Crystal & System & Theory & Remark & Initial-state ΔBE(In 3d) vs. defect-free crystal (single atom at r = 2.7 Å from defect center) [eV] & Initial-state ΔBE(In 3d) vs. defect-free crystal (single atom at r = 3.8 Å from defect center) [eV] & Initial-state ΔBE(In 3d) vs. defect-free crystal (single atom at r = 3.9 Å from defect center) [eV] & Initial-state ΔBE(In 3d) vs. defect-free crystal (single atom at r = 4.5 Å from defect center) [eV] & Initial-state ΔBE(In 3d) vs. defect-free crystal (single atom at r = 4.7 Å from defect center) [eV] & Initial-state ΔBE(In 3d) vs. defect-free crystal (single atom at r = 5.3 Å from defect center) [eV] \\
\hline
cubic In2O3 & hafnium incorporated on the indium sublattice paired with gallium incorporated on the indium sublattice, defect charge +1, sites: In (6 × O at 2.18 Å) and In (6 × O at 2.13–2.23 Å) & r2SCAN & such values missed their lab check, which had only other elements & 0.40 & 0.28 & 0.46 & 0.22 & 0.23 & 0.42 \\